First-principles data

DFT-r2SCAN predicts that Pt2Cu5B in Pbam has an interband ε2 (0.5 eV) of 76, an interband ε2 (0.75 eV) of 35, an interband ε2 (1 eV) of 22, an interband ε2 (1.25 eV) of 16, an interband ε2 (1.5 eV) of 16 and an interband ε2 (2 eV) of 18.

r²SCAN+rVV10 gives Nb2NiSe5 in Cmcm an interband ε2 (0.5 eV) of 16, an interband ε2 (0.75 eV) of 13, an interband ε2 (1 eV) of 8.9, an interband ε2 (1.25 eV) of 10, an interband ε2 (1.5 eV) of 12 and an interband ε2 (2 eV) of 11.

DFT-r2SCAN predicts that Li3Pt2Si in I41/amd has an interband ε2 (3 eV) of 12 and an interband ε2 (5 eV) of 5.5.

DFT-r2SCAN gives La2Ir4InGa3 in P-4m2 an interband ε2 (3 eV) of 16 and an interband ε2 (5 eV) of 6.3.